Calculated properties

Ba3 O9 Tm4 (R32, #155)
functional: r²SCAN
largest squared electromechanical coupling factor for thickness-shear vibration: 0.1 %
highest transverse thin-film piezoelectric coefficient e31,f: 0.24 C/m2
maximum piezoelectric energy-harvesting figure of merit (FOM): 0.32 GPa

Fe2 O6 Sc1 Sn1 (P1, #1)
functional: r²SCAN+U and HSE06
largest squared electromechanical coupling factor for thickness-shear vibration: 1.9 %
highest transverse thin-film piezoelectric coefficient e31,f: 0.79 C/m2
maximum piezoelectric energy-harvesting figure of merit (FOM): 4.5 GPa

Cd2 Se1 Te2 Zn1 (Cmc2_1, #36)
functional: r²SCAN+rVV10 and r²SCAN
largest squared electromechanical coupling factor for thickness-shear vibration: 0.7 %
highest transverse thin-film piezoelectric coefficient e31,f: 0.17 C/m2
maximum piezoelectric energy-harvesting figure of merit (FOM): 0.3 GPa

CuBe2GaS4 (I-42m)
functional: r²SCAN
largest squared electromechanical coupling factor for thickness-shear vibration: 0.4 %
highest transverse thin-film piezoelectric coefficient e31,f: 0.14 C/m2
maximum piezoelectric energy-harvesting figure of merit (FOM): 0.3 GPa

Cu1 O9 P3 (Cc, #9)
functional: r²SCAN and HSE06
largest squared electromechanical coupling factor for thickness-shear vibration: 0.3 %
highest transverse thin-film piezoelectric coefficient e31,f: 0.15 C/m2
maximum piezoelectric energy-harvesting figure of merit (FOM): 0.39 GPa

Ga1 S1 (R3m, #160)
functional: r²SCAN+rVV10 and r²SCAN
largest squared electromechanical coupling factor for thickness-shear vibration: 0.6 %
highest transverse thin-film piezoelectric coefficient e31,f: 0.18 C/m2
maximum piezoelectric energy-harvesting figure of merit (FOM): 0.4 GPa

ordered YAgSe1.5S0.5 (Cm, #8)
functional: r²SCAN
largest squared electromechanical coupling factor for thickness-shear vibration: 0.8 %
highest transverse thin-film piezoelectric coefficient e31,f: 0.40 C/m2
maximum piezoelectric energy-harvesting figure of merit (FOM): 1.1 GPa

Fe1 Pd1 Sb2 Zr2 (I-42d, #122)
functional: r²SCAN
largest squared electromechanical coupling factor for thickness-shear vibration: 2.4 %
highest transverse thin-film piezoelectric coefficient e31,f: 0.91 C/m2
maximum piezoelectric energy-harvesting figure of merit (FOM): 3.1 GPa

As1 H2 Li1 O4 (Pna2_1, #33)
functional: r²SCAN
largest squared electromechanical coupling factor for thickness-shear vibration: 6.2 %
highest transverse thin-film piezoelectric coefficient e31,f: 0.24 C/m2
maximum piezoelectric energy-harvesting figure of merit (FOM): 1.2 GPa

BPSe4 (I-4)
functional: r²SCAN
largest squared electromechanical coupling factor for thickness-shear vibration: 0.4 %
highest transverse thin-film piezoelectric coefficient e31,f: 0.11 C/m2
maximum piezoelectric energy-harvesting figure of merit (FOM): 0.16 GPa

ordered Sr0.5Ca0.5Se0.5S0.5 (R3m, #160)
functional: r²SCAN+rVV10 and r²SCAN
largest squared electromechanical coupling factor for thickness-shear vibration: 0.1 %
highest transverse thin-film piezoelectric coefficient e31,f: 0.04 C/m2
maximum piezoelectric energy-harvesting figure of merit (FOM): 0.02 GPa

Ba1 O9 Te1 W2 (P2_1, #4)
functional: r²SCAN
largest squared electromechanical coupling factor for thickness-shear vibration: 5.3 %
highest transverse thin-film piezoelectric coefficient e31,f: 0.59 C/m2
maximum piezoelectric energy-harvesting figure of merit (FOM): 1.6 GPa

Ba2NbF8 (Cm)
functional: r²SCAN and HSE06
largest squared electromechanical coupling factor for thickness-shear vibration: 1.5 %
highest transverse thin-film piezoelectric coefficient e31,f: 0.32 C/m2
maximum piezoelectric energy-harvesting figure of merit (FOM): 1.2 GPa

Bi1 O1 P1 Sr4 (I4mm, #107)
functional: r²SCAN+rVV10 and r²SCAN
largest squared electromechanical coupling factor for thickness-shear vibration: 1.3 %
highest transverse thin-film piezoelectric coefficient e31,f: 0.25 C/m2
maximum piezoelectric energy-harvesting figure of merit (FOM): 0.41 GPa

Mn1 Mo1 O6 Te1 (P2_12_12, #18)
functional: r²SCAN+U+rVV10 and HSE06
largest squared electromechanical coupling factor for thickness-shear vibration: 1.5 %
highest transverse thin-film piezoelectric coefficient e31,f: 0.41 C/m2
maximum piezoelectric energy-harvesting figure of merit (FOM): 0.9 GPa

Cu2 Mn1 S4 Ti1 (I-42m, #121)
functional: r²SCAN and HSE06
largest squared electromechanical coupling factor for thickness-shear vibration: 0.5 %
highest transverse thin-film piezoelectric coefficient e31,f: 0.22 C/m2
maximum piezoelectric energy-harvesting figure of merit (FOM): 0.48 GPa